With r2SCAN+D3(BJ), we obtain for demicheleite-(Br) (bismuth sulfobromide) ((010)-plane biaxial strain: +3.6%) a longest distance from Bi to its first shell of neighbours of 3.022 Å and a strain normal to the (010) plane of -1.308 %.
With hybrid DFT (HSE06), we obtain for monoclinic barium bismuthate in C2/m (6 GPa) a longest distance from Bi to its first shell of neighbours of 2.274 Å and a change in volume of -4.419 %.
Calculations on orthorhombic BiEu2Sb2 in Immm (uniaxial strain ∥ [010]: +1%) with DFT (PBEsol) yield a longest distance from Bi to its first shell of neighbours of 3.285 Å and a mean transverse strain of -0.291 %.
With DFT (r2SCAN), we obtain for monoclinic Bi2SnAgTe4 in P2/m (8 GPa) a longest distance from Bi to its first shell of neighbours of 3.115 Å and a change in volume of -11.75 %.
With DFT (r2SCAN), we obtain for orthorhombic BiGa2Sr2 in Cmmm ((001)-plane biaxial strain: +1%) a longest distance from Bi to its first shell of neighbours of 3.164 Å and a strain normal to the (001) plane of -0.785 %.
With DFT (r2SCAN), we obtain for orthorhombic BiSc5Se4 in Immm a longest distance from Bi to its first shell of neighbours of 2.939 Å.
With hybrid DFT (HSE06), we obtain for monoclinic BiAs3Se6 in P2_1/m ((001)-plane biaxial strain: -0.75%) a longest distance from Bi to its first shell of neighbours of 3.801 Å.
With DFT (r2SCAN), we obtain for alpha-Bi2O3 in P21/c (+2% uniaxial strain along [100]) a longest distance from Bi to its first shell of neighbours of 2.868 Å and a mean transverse strain of -0.878 %.
With hybrid DFT (HSE06), we obtain for orthorhombic BiBa2Li2Sb in Imma a longest distance from Bi to its first shell of neighbours of 2.992 Å.
With DFT (r2SCAN), we obtain for orthorhombic BiCoLa2Ca in Imma a longest distance from Bi to its first shell of neighbours of 3.806 Å.
With hybrid DFT (HSE06), we obtain for monoclinic BiLaRb2S4 in P2/m (1 GPa) a longest distance from Bi to its first shell of neighbours of 2.855 Å and a change in volume of -2.325 %.
Calculations on BiSe2 in P-1 (at 2 GPa) with rVV10 yield a longest distance from Bi to its first shell of neighbours of 3.379 Å and a change in volume of -7.162 %.
With DFT (r2SCAN), we obtain for monoclinic bismuth tungstate in C2/m ((100)-plane biaxial strain: -1%) a longest distance from Bi to its first shell of neighbours of 2.691 Å and a strain normal to the (100) plane of 1.084 %.
Calculations on orthorhombic BiTi2Sb3 in Fmm2 ((001)-plane biaxial strain: +1%) with DFT (r2SCAN) yield a longest distance from Bi to its first shell of neighbours of 2.997 Å and a strain normal to the (001) plane of -0.615 %.
With HSE06+D3, we obtain for BiN2F5 in Immm a longest distance from Bi to its first shell of neighbours of 2.136 Å.
With DFT (r2SCAN), we obtain for monoclinic bismuth dioxide in C2/c ((001)-plane biaxial strain: +2%) a longest distance from Bi to its first shell of neighbours of 2.314 Å and a strain normal to the (001) plane of -1.985 %.
With DFT (r2SCAN), we obtain for orthorhombic LaAuSbBi in Pmm2 (uniaxial strain ∥ [001]: -3%) a longest distance from Bi to its first shell of neighbours of 3.480 Å and a mean transverse strain of 1.173 %.
Calculations on orthorhombic bismuth sulfide in Pccn ((001)-plane biaxial strain: +0.8%) with DFT (r2SCAN) yield a longest distance from Bi to its first shell of neighbours of 3.581 Å and a strain normal to the (001) plane of -0.089 %.
Calculations on monoclinic Bi2AsSe2 in C2/m (8 GPa) with r2SCAN+D3(BJ) yield a longest distance from Bi to its first shell of neighbours of 2.992 Å and a change in volume of -13.41 %.
With DFT (PBEsol), we obtain for orthorhombic bismuth telluride in Fdd2 ((100)-plane biaxial strain: -2%) a longest distance from Bi to its first shell of neighbours of 3.296 Å and a strain normal to the (100) plane of 1.889 %.
Calculations on Cs2AuBi in Cmcm (-1.5% biaxial strain in the (001) plane) with hybrid DFT (HSE06) yield a longest distance from Bi to its first shell of neighbours of 2.745 Å and a strain normal to the (001) plane of 1.646 %.
With DFT (r2SCAN), we obtain for orthorhombic Sr2ZnPBi in Cmc2_1 a longest distance from Bi to its first shell of neighbours of 3.404 Å.
With DFT (r2SCAN), we obtain for orthorhombic Bi3Sn2Au6Sb in Amm2 a longest distance from Bi to its first shell of neighbours of 3.156 Å.